First-principles data

Crystal  Case  Method  Remark  Result
the reaction cyclo[C(CH3)CH2CH2CH2CH2CH2]* → cyclo[C(CH3)CH2CH2CH2CH2CH]* + H* on Mo(110)  -  RPBE//rev-vdW-DF2  -  energy barrier for the surface reaction from the adsorbed initial state 0.32 eV
N2H4* dissociation to NH2NH* + H* at the (10-15) surface of ruthenium  -  rev-vdW-DF2  this method missed its lab check  energy barrier for the surface reaction from the adsorbed initial state 0.68 eV; transition-state energy relative to the gas-phase reactant -1.37 eV
CH3CH2C(ads) → CH3CHC(ads) + H(ads) on Al-terminated RuAl(100)  -  r2SCAN+rVV10//rev-vdW-DF2  the same calculation in rev-vdW-DF2 missed its lab check  energy barrier for the surface reaction from the adsorbed initial state 0.64 eV
elementary step MoNF3* → MoNF2* + F* on β-Mo2N(001) (Mo/N termination)  -  r2SCAN+rVV10//rev-vdW-DF2  the same calculation in rev-vdW-DF2 missed its lab check  energy barrier for the surface reaction from the adsorbed initial state 0.87 eV
dissociation of adsorbed SiHF2 into adsorbed SiHF and F on Si/Ti-terminated C54 TiSi2(131) (a < b < c setting)  -  optB88-vdW//rev-vdW-DF2  the same calculation in rev-vdW-DF2 missed its lab check  energy barrier for the surface reaction from the adsorbed initial state 0.15 eV
the reaction Ti(NH2)(HI)* → Ti(NH2)* + HI* on N/Ti-terminated TiN(100)  -  rev-vdW-DF2  this method missed its lab check; the top lies below the separated reactants or products  energy barrier for the surface reaction from the adsorbed initial state 0.55 eV
reaction SiCl2I2* → SiCl2I* + I* on Ru/Si-terminated CsCl-type RuSi(110)  -  rev-vdW-DF2  this method missed its lab check; it probably has a faster way to split  energy barrier for the surface reaction from the adsorbed initial state 0.13 eV; transition-state energy relative to the gas-phase reactant -0.96 eV
reaction Al(CH3)2Cl* → Al(CH3)Cl* + CH3* on Al-terminated θ-CuAl2(001) precovered with 15.7 Al per nm²  1.46 nm² of surface per periodic cell  rev-vdW-DF2  this method missed its lab check on clean surfaces' barriers  energy barrier for the surface reaction from the adsorbed initial state 0.20 eV; transition-state energy relative to the gas-phase reactant -0.99 eV; transition-state energy relative to that on the clean surface, both referenced to the gas phase -0.01 eV
dissociation of adsorbed SiIOC(CH3)(CHC(CH3)(O)) into adsorbed SiOC(CH3)(CHC(CH3)(O)) and an adsorbed I atom on the Si-terminated (111) surface of CoSi2  -  optB88-vdW//rev-vdW-DF2  the same calculation in rev-vdW-DF2 missed its lab check  energy barrier for the surface reaction from the adsorbed initial state 0.55 eV
fluorine transfer from adsorbed Ta(NH)F5 to the N-terminated ε-TaN(10-11) surface to form adsorbed Ta(NH)F4  -  optB88-vdW//rev-vdW-DF2  the same calculation in rev-vdW-DF2 missed its lab check; the barrier may be far too high, as the path may not begin at the reactant's lowest pose  energy barrier for the surface reaction from the adsorbed initial state 0.54 eV
PF2O* dissociation to PF2* + O* at the (0001) surface of cobalt  -  RPBE//rev-vdW-DF2  -  energy barrier for the surface reaction from the adsorbed initial state 1.22 eV
HCHO* -> HCO* + H* on IrSi(011) with Si termination, in the b < a < c setting  -  r2SCAN+rVV10//rev-vdW-DF2  the same calculation in rev-vdW-DF2 missed its lab check  energy barrier for the surface reaction from the adsorbed initial state 0.73 eV; transition-state energy relative to the gas-phase reactant -1.44 eV
SiF2CH3* → CH3* + SiF2* on Si-terminated TaSi2(10-12)  -  RPBE//rev-vdW-DF2  -  energy barrier for the surface reaction from the adsorbed initial state 0.78 eV
CH3CH2CH3(ads) → CH3CH2CH2(ads) + H(ads) on IrAl(110) with mixed Al/Ir termination  -  r2SCAN+rVV10//rev-vdW-DF2  the same calculation in rev-vdW-DF2 missed its lab check  energy barrier for the surface reaction from the adsorbed initial state 0.60 eV; transition-state energy relative to the gas-phase reactant 0.16 eV
COOH* dissociation into CO* and OH* on Ni(111)  -  r2SCAN+rVV10//rev-vdW-DF2  the same calculation in rev-vdW-DF2 missed its lab check  energy barrier for the surface reaction from the adsorbed initial state 0.44 eV
the reaction chain-C6* → CCCC* + C2* on Al-terminated Al3Ta(110)  chain-C6: a chain of bare carbon atoms  optB88-vdW//rev-vdW-DF2  the same calculation in rev-vdW-DF2 missed its lab check  energy barrier for the surface reaction from the adsorbed initial state 0.93 eV